Q: What does DFT-r2SCAN give for MgSrZn2 (space group #194)?
A: The EFG Vzz (Sr) is -4.72 ×10²¹ V/m², the EFG asymmetry parameter η at the Sr site is 0.00, the magnitude of CQ(Sr) is 34.8 MHz, the highest Sr NQR frequency is 5.80 MHz, the EFG Vzz (Mg) is 2.05 ×10²¹ V/m² and the EFG asymmetry parameter η at the Mg site is 0.00.

Task: estimate the r2SCAN+rVV10 result for C19H14ClCuN3O (space group #2).
Answer: EFG Vzz (Cu) -7.81 ×10²¹ V/m², EFG asymmetry parameter η at the Cu site 0.19, magnitude of CQ(Cu) 41.5 MHz, highest Cu NQR frequency 20.9 MHz, EFG Vzz (O) -11.3 ×10²¹ V/m² and EFG asymmetry parameter η at the O site 0.74

Task: estimate the DFT-r2SCAN result for Lu2Mo3O12 (space group C2/c).
Answer: EFG Vzz (Lu) -2.55 ×10²¹ V/m², EFG asymmetry parameter η at the Lu site 0.42, magnitude of CQ(Lu) 215 MHz and highest Lu NQR frequency 45.3 MHz

Q: What does r2SCAN+rVV10 give for Cs3KPo2O6 (space group P-3m1)?
A: The EFG Vzz (K) is -1.02 ×10²¹ V/m², the EFG asymmetry parameter η at the K site is 0.00, the magnitude of CQ(K) is 1.49 MHz, the highest K NQR frequency is 0.747 MHz, the EFG Vzz (Po) is -62.1 ×10²¹ V/m² and the EFG asymmetry parameter η at the Po site is 0.00.

Task: estimate the DFT-r2SCAN result for CoGa2 (space group Fddd).
Answer: EFG Vzz (Co) -4.64 ×10²¹ V/m², EFG asymmetry parameter η at the Co site 0.55, magnitude of CQ(Co) 47.1 MHz and highest Co NQR frequency 9.77 MHz

Q: What does DFT-r2SCAN give for SrAg3Au (space group I4mm)?
A: The EFG Vzz (Sr) is 3.54 ×10²¹ V/m², the EFG asymmetry parameter η at the Sr site is 0.00, the magnitude of CQ(Sr) is 26.1 MHz and the highest Sr NQR frequency is 4.35 MHz.

Q: What does r2SCAN+rVV10 give for GaInSSe (space group #156)?
A: The EFG Vzz (In) is -14.8 ×10²¹ V/m², the EFG asymmetry parameter η at the In site is 0.00, the magnitude of CQ(In) is 276 MHz, the highest In NQR frequency is 46.0 MHz, the EFG Vzz (Ga) is -6.62 ×10²¹ V/m² and the EFG asymmetry parameter η at the Ga site is 0.00.

Task: estimate the r2SCAN+rVV10 result for La2OSe2 (space group Cmc21).
Answer: EFG Vzz (O) 2.45 ×10²¹ V/m², EFG asymmetry parameter η at the O site 0.29, magnitude of CQ(O) 1.52 MHz and highest O NQR frequency 0.448 MHz

Task: estimate the r2SCAN+rVV10 result for FeTaTe2 (space group #14).
Answer: EFG Vzz (Fe) 5.11 ×10²¹ V/m², EFG asymmetry parameter η at the Fe site 0.21, EFG Vzz (Ta) 22.1 ×10²¹ V/m², EFG asymmetry parameter η at the Ta site 0.87, magnitude of CQ(Ta) 1693 MHz and highest Ta NQR frequency 333 MHz

Task: estimate the DFT-r2SCAN result for COSc6Zn2 (space group #225).
Answer: EFG Vzz (O) 0.00 ×10²¹ V/m²

Q: What does r2SCAN+U give for BaNbO6SrW (space group #216)?
A: The EFG Vzz (W) is -0.46 ×10²¹ V/m², the EFG asymmetry parameter η at the W site is 0.00, the EFG Vzz (O) is 2.60 ×10²¹ V/m², the EFG asymmetry parameter η at the O site is 0.48, the magnitude of CQ(O) is 1.61 MHz and the highest O NQR frequency is 0.463 MHz.

Q: What does DFT-r2SCAN give for GaTaSe2 (space group P-6m2)?
A: The EFG Vzz (Ga) is 0.19 ×10²¹ V/m², the EFG asymmetry parameter η at the Ga site is 0.00, the magnitude of CQ(Ga) is 0.803 MHz, the highest Ga NQR frequency is 0.402 MHz, the EFG Vzz (Ta) is -11.0 ×10²¹ V/m² and the EFG asymmetry parameter η at the Ta site is 0.00.

Q: What does r2SCAN+rVV10 give for Ag2Br6CsIn (space group #146)?
A: The EFG Vzz (Cs) is 6.82 ×10²¹ V/m², the EFG asymmetry parameter η at the Cs site is 0.00, the magnitude of CQ(Cs) is 0.566 MHz, the highest Cs NQR frequency is 0.121 MHz, the EFG Vzz (In) is -0.99 ×10²¹ V/m² and the EFG asymmetry parameter η at the In site is 0.00.

Task: estimate the r2SCAN+rVV10 result for C10H15NO (space group P21).
Answer: EFG Vzz (O) 15.6 ×10²¹ V/m², EFG asymmetry parameter η at the O site 0.93, magnitude of CQ(O) 9.68 MHz, highest O NQR frequency 2.59 MHz, EFG Vzz (N) -9.78 ×10²¹ V/m² and EFG asymmetry parameter η at the N site 0.03

Task: estimate the DFT-r2SCAN result for La6PdRu2 (space group #12).
Answer: EFG Vzz (Ru) -6.05 ×10²¹ V/m², EFG asymmetry parameter η at the Ru site 0.70, magnitude of CQ(Ru) 67.3 MHz, highest Ru NQR frequency 18.7 MHz, EFG Vzz (Pd) -7.41 ×10²¹ V/m² and EFG asymmetry parameter η at the Pd site 0.46

Task: estimate the r2SCAN+rVV10 result for NaAgSnCl6 (space group P-31c).
Answer: EFG Vzz (Sn) 0.27 ×10²¹ V/m², EFG asymmetry parameter η at the Sn site 0.00, EFG Vzz (Cl) 18.1 ×10²¹ V/m², EFG asymmetry parameter η at the Cl site 0.36, magnitude of CQ(Cl) 35.8 MHz and highest Cl NQR frequency 18.3 MHz

Task: estimate the DFT-r2SCAN result for In3Y2Zn (space group #194).
Answer: EFG Vzz (Y) -3.74 ×10²¹ V/m², EFG asymmetry parameter η at the Y site 0.00, EFG Vzz (Zn) 3.91 ×10²¹ V/m², EFG asymmetry parameter η at the Zn site 0.00, magnitude of CQ(Zn) 11.5 MHz and highest Zn NQR frequency 3.46 MHz

Q: What does DFT-r2SCAN give for PdPtTi (space group #62)?
A: The EFG Vzz (Ti) is 0.65 ×10²¹ V/m², the EFG asymmetry parameter η at the Ti site is 0.51, the magnitude of CQ(Ti) is 3.89 MHz, the highest Ti NQR frequency is 0.812 MHz, the EFG Vzz (Pd) is 3.85 ×10²¹ V/m² and the EFG asymmetry parameter η at the Pd site is 0.48.

Task: estimate the DFT-r2SCAN result for LaRh6Si4 (space group P-6m2).
Answer: EFG Vzz (La) -5.57 ×10²¹ V/m², EFG asymmetry parameter η at the La site 0.00, magnitude of CQ(La) 27.7 MHz and highest La NQR frequency 5.94 MHz

Q: What does r2SCAN+rVV10 give for Ba3SrS4 (space group Cmmm)?
A: The EFG Vzz (Sr) is 0.62 ×10²¹ V/m², the EFG asymmetry parameter η at the Sr site is 0.37, the magnitude of CQ(Sr) is 4.57 MHz and the highest Sr NQR frequency is 0.754 MHz.

Task: estimate the DFT-r2SCAN result for NiPd5Sc2 (space group #55).
Answer: EFG Vzz (Sc) -0.16 ×10²¹ V/m², EFG asymmetry parameter η at the Sc site 0.13, magnitude of CQ(Sc) 0.831 MHz, highest Sc NQR frequency 0.178 MHz, EFG Vzz (Ni) -4.66 ×10²¹ V/m² and EFG asymmetry parameter η at the Ni site 0.39

Q: What does DFT-r2SCAN give for C4Sc2Zr3 (space group #12)?
A: The EFG Vzz (Sc) is -4.24 ×10²¹ V/m², the EFG asymmetry parameter η at the Sc site is 0.12, the magnitude of CQ(Sc) is 22.5 MHz and the highest Sc NQR frequency is 4.82 MHz.

Task: estimate the DFT-r2SCAN result for Hf2TaFe3 (space group P4/mmm).
Answer: EFG Vzz (Hf) -5.03 ×10²¹ V/m², EFG asymmetry parameter η at the Hf site 0.94, magnitude of CQ(Hf) 410 MHz, highest Hf NQR frequency 79.6 MHz, EFG Vzz (Ta) -4.53 ×10²¹ V/m² and EFG asymmetry parameter η at the Ta site 0.14

Q: What does r2SCAN+rVV10 give for La3OSc (space group #221)?
A: The EFG Vzz (La) is -17.7 ×10²¹ V/m², the EFG asymmetry parameter η at the La site is 0.00, the magnitude of CQ(La) is 88.2 MHz, the highest La NQR frequency is 18.9 MHz, the EFG Vzz (Sc) is 0.00 ×10²¹ V/m² and the EFG Vzz (O) is 0.00 ×10²¹ V/m².

Task: estimate the DFT-r2SCAN result for Ga6LaNi4 (space group #187).
Answer: EFG Vzz (La) -8.18 ×10²¹ V/m², EFG asymmetry parameter η at the La site 0.00, magnitude of CQ(La) 40.7 MHz and highest La NQR frequency 8.73 MHz

Task: estimate the DFT-r2SCAN result for Ca3Ag8Zn (space group R3m).
Answer: EFG Vzz (Zn) -0.41 ×10²¹ V/m², EFG asymmetry parameter η at the Zn site 0.00, magnitude of CQ(Zn) 1.22 MHz and highest Zn NQR frequency 0.365 MHz

Q: What does r2SCAN+rVV10 give for As2La3Te (space group #71)?
A: The EFG Vzz (As) is 2.26 ×10²¹ V/m², the EFG asymmetry parameter η at the As site is 0.39, the magnitude of CQ(As) is 17.0 MHz, the highest As NQR frequency is 8.70 MHz, the EFG Vzz (Te) is -4.36 ×10²¹ V/m² and the EFG asymmetry parameter η at the Te site is 0.00.

Task: estimate the DFT-r2SCAN result for BaGe2Rh2 (space group #70).
Answer: EFG Vzz (Ge) 12.7 ×10²¹ V/m², EFG asymmetry parameter η at the Ge site 0.47, magnitude of CQ(Ge) 60.3 MHz and highest Ge NQR frequency 9.87 MHz

Q: What does DFT-r2SCAN give for RbNi(CN)2Cl (space group I4/mmm)?
A: The EFG Vzz (Rb) is 3.10 ×10²¹ V/m², the EFG asymmetry parameter η at the Rb site is 0.00, the magnitude of CQ(Rb) is 10.0 MHz, the highest Rb NQR frequency is 5.01 MHz, the EFG Vzz (C) is -5.51 ×10²¹ V/m² and the EFG asymmetry parameter η at the C site is 0.09.

Q: What does DFT-r2SCAN give for CaIr3Ga2 (space group P6/mmm)?
A: The EFG Vzz (Ca) is 0.16 ×10²¹ V/m², the EFG asymmetry parameter η at the Ca site is 0.00, the magnitude of CQ(Ca) is 0.157 MHz, the highest Ca NQR frequency is 0.034 MHz, the EFG Vzz (Ga) is -9.75 ×10²¹ V/m² and the EFG asymmetry parameter η at the Ga site is 0.00.

Task: estimate the DFT-r2SCAN result for AlCa5NbO25Si5Ti3 (space group #2).
Answer: EFG Vzz (Al) -2.80 ×10²¹ V/m², EFG asymmetry parameter η at the Al site 0.34, magnitude of CQ(Al) 9.92 MHz, highest Al NQR frequency 2.91 MHz, EFG Vzz (Nb) -23.2 ×10²¹ V/m² and EFG asymmetry parameter η at the Nb site 0.21

Task: estimate the DFT-r2SCAN result for KNaTeF6 (space group P312).
Answer: EFG Vzz (K) -0.08 ×10²¹ V/m², EFG asymmetry parameter η at the K site 0.00, magnitude of CQ(K) 0.116 MHz, highest K NQR frequency 0.058 MHz, EFG Vzz (Na) 0.52 ×10²¹ V/m² and EFG asymmetry parameter η at the Na site 0.00